DFT results

formula	symmetry	system	functional	remark	calculated VBM–CBM gap [eV]	measured
tetragonal lead titanate	P4mm	-2.4% biaxial strain in the (100) plane	GW (G0W0 from PBE)	doubtful: the step to a band edge, which was taken from another method's bands, may not hold here	3.52	-
tungsten disulfide	P6_3/mmc	+3% biaxial strain in the (0001) plane, other dimensions held	LDA	-	0.65	unstrained WS2 (P63/mmc): band gap 1.35 eV (indirect, bulk)
Sn2SSe3	P3m1	on the lattice of Pt2SSe3	HSEsol	doubtful: the step to a band edge, which was taken from another method's bands, may not hold here	0.00	-
Na2AsF	P-6m2	at 5 GPa	PBE	-	0.00	-
L12 AuPd3	-	+2% biaxial strain in the (110) plane, other dimensions held	RPBE	-	0.00	-
CdHg2Se3	P3m1	-	PBE	-	0.00	-
PbCd3S2Se2	Pm	on the lattice of Cd3HgS2Se2	HSE06@PBE	-	1.33	-
WSeTe	-	sheet	HSE06	-	1.98	-